{"compound": "wurtzite CdO", "space_group": "P63mc", "system": "electrons", "method": "HSE06 + SOC", "Seebeck coefficient at 900 K and a carrier concentration of 1e+18 cm⁻³ [μV/K]": -414, "Seebeck coefficient at 900 K and a carrier concentration of 1e+19 cm⁻³ [μV/K]": -226, "Seebeck coefficient at 900 K and a carrier concentration of 1e+20 cm⁻³ [μV/K]": -84}
{"compound": "GeSb₄S₇", "space_group": "P2₁/m", "method": "r²SCAN+rVV10", "F_vib(50 K) [meV/atom]": 31, "F_vib(100 K) [meV/atom]": 26, "F_vib(200 K) [meV/atom]": 5, "F_vib(298 K) [meV/atom]": -27, "F_vib(600 K) [meV/atom]": -167, "F_vib(1000 K) [meV/atom]": -413}
{"compound": "CuTm₂B₄O₁₀", "space_group": "P2₁/c", "method": "HSE06", "clamped-ion dielectric permittivity ε(∞)": 3.45, "n": 1.86, "birefringence": 0.053, "reflectance in the transparent region below the gap": 0.090, "electronic polarizability [Å³ per formula unit]": 16.1}
{"compound": "calcium molybdate", "space_group": "I4₁/amd", "system": "negative charge carriers (e⁻)", "method": "HSE06 + SOC", "Seebeck coefficient at 900 K and a carrier concentration of 1e+18 cm⁻³ [μV/K]": -659, "Seebeck coefficient at 900 K and a carrier concentration of 1e+19 cm⁻³ [μV/K]": -461, "Seebeck coefficient at 900 K and a carrier concentration of 1e+20 cm⁻³ [μV/K]": -267, "Seebeck coefficient at 900 K and a carrier concentration of 1e+21 cm⁻³ [μV/K]": -99}
{"compound": "MgCa₅S₆", "space_group": "C2/m", "method": "r2SCAN", "position of the strongest infrared absorption band [1/cm]": 195, "absolute infrared intensity of the most intense band [km/mol]": 875, "sum of IR intensities [km/mol]": 5652, "highest polar LO phonon frequency [1/cm]": 362}
{"compound": "zinc-blende indium arsenide", "space_group": "F4̄3m", "method": "r²SCAN + SOC", "remark": "The undoped crystal's own electrons and holes change the coefficient by 10 μV/K or more up to 10¹⁹ per cm³ at 300 K, up to 10¹⁹ at 600 K and up to 10²⁰ at 900 K, and the second set's often at heavier doping and lower temperature too. Those values, of which some even have their sign reversed, hang on the gap, and on giving electrons and holes the same relaxation time. r2SCAN usually makes a gap too narrow. HSE06 gives these bands a gap of 0.32 eV", "intrinsic S at 300 K [μV/K]": -92, "intrinsic S at 600 K [μV/K]": -76, "intrinsic S at 900 K [μV/K]": -70}
{"compound": "NbTi₄C₄", "space_group": "I4/m", "method": "r2SCAN", "highest phonon energy ħω_max [meV]": 87}
{"compound": "Bi₂Ni₄Hf₃Sb₂", "space_group": "I4̄2m", "method": "r2SCAN", "F_vib(50 K) [meV/atom]": 28, "F_vib(100 K) [meV/atom]": 24, "F_vib(200 K) [meV/atom]": 4, "F_vib(298 K) [meV/atom]": -27, "F_vib(600 K) [meV/atom]": -167, "F_vib(1000 K) [meV/atom]": -411}
{"compound": "HoMgIn", "space_group": "P-62m", "system": "electrons", "method": "HSE06", "Seebeck coefficient at 900 K and a carrier concentration of 1e+18 cm⁻³ [μV/K]": -27, "Seebeck coefficient at 900 K and a carrier concentration of 1e+19 cm⁻³ [μV/K]": -27, "Seebeck coefficient at 900 K and a carrier concentration of 1e+20 cm⁻³ [μV/K]": -28, "Seebeck coefficient at 900 K and a carrier concentration of 1e+21 cm⁻³ [μV/K]": -33}
{"compound": "omega-zirconium", "method": "r2SCAN", "position of the strongest Raman peak [1/cm]": 137}
{"compound": "19H-silicon carbide", "space_group": "P3m1", "method": "r2SCAN", "no": 2.557, "nc": 2.601, "experiment": "SiC (hexagonal, P63mc): refractive index = 2.69 (at 589 nm, along c, 298 K); SiC (phase not stated): refractive index = 2.648 (at 589 nm, in the basal plane)"}
{"compound": "α-tungsten trioxide", "space_group": "P4/nmm", "method": "HSE06 + SOC", "intrinsic S at 900 K [μV/K]": -684}